First-principles data

* amorphous indium gallium zinc oxide with an atomic ratio of In:Ga:Zn = 1:1:2, Zn atom (bonded to 4 O; 3.42 Å from the defect) at an O vacancy (charge 0; the missing O was bonded to 2 Ga and 1 Zn; nearest metals Ga at 1.4 Å, Ga at 1.4 Å, Zn at 2.1 Å, In at 3.1 Å and Zn at 3.2 Å): LAK on r²SCAN geometries (remark: such values missed their lab check; a learned potential made the glass) quadrupole coupling C_Q of ⁶⁷Zn -18.6 MHz
* InGaZnO₄ in a low-density amorphous state at 5.53 g/cm³, Zn atom (bonded to 4 O; 3.85 Å from the defect) at interstitial H (charge +1; as a hydroxyl; nearest metals In at 2.6 Å, In at 2.6 Å, Ga at 2.8 Å, Zn at 3.1 Å and In at 3.1 Å): r2SCAN (remark: such values missed their lab check; a learned potential made the glass; includes a lasting rearrangement of the glass) quadrupole coupling C_Q of ⁶⁷Zn -8.9 MHz, field-gradient asymmetry η 0.42
* a-InZnO (In:Zn = 1:3), Zn atom (bonded to 4 O; 2.16 Å from the defect) at interstitial H (charge -1; as a hydroxyl; nearest metals Zn at 2.2 Å, Zn at 2.3 Å, In at 2.5 Å, In at 2.6 Å and In at 2.6 Å): LAK on r²SCAN geometries (remark: such values missed their lab check; a learned potential made the glass; it may ionize in a larger cell; metals trap two of the electrons, and in HSE06 such forms are almost never as stable as charge +1; includes a lasting rearrangement of the glass) quadrupole coupling C_Q of ⁶⁷Zn 18.1 MHz
* a-InZnO (In:Zn = 1:1), Zn atom (bonded to 5 O; 3.23 Å from the defect) at interstitial H (charge -1; as H on metal; nearest metals Zn at 1.8 Å, In at 1.9 Å, Zn at 2.0 Å, Zn at 3.0 Å and In at 3.1 Å): HSE06 on r²SCAN geometries (remark: such values missed their lab check; a learned potential made the glass; it may ionize in a larger cell; usually not the lowest form at this charge) quadrupole coupling C_Q of ⁶⁷Zn 11.2 MHz
* amorphous indium gallium zinc oxide with an atomic ratio of In:Ga:Zn = 4:2:3, Zn atom (bonded to 4 O at 1.90 to 2.05 Å), defect-free, quenched sample 1: LAK on r²SCAN geometries (remark: such values missed their lab check; a learned potential made the glass) quadrupole coupling C_Q of ⁶⁷Zn 23.3 MHz
* amorphous indium gallium zinc oxide with an atomic ratio of In:Ga:Zn = 2:1:3, Zn atom (bonded to 4 O; 3.81 Å from the defect) at an O vacancy holding one H (charge +1; as H on metal; the missing O was bonded to 1 In, 2 Ga and 1 Zn; nearest metals Ga at 1.8 Å, Zn at 2.0 Å, Ga at 2.3 Å, In at 2.6 Å and In at 3.3 Å): LAK on r²SCAN geometries (remark: such values missed their lab check; a learned potential made the glass) quadrupole coupling C_Q of ⁶⁷Zn 17.7 MHz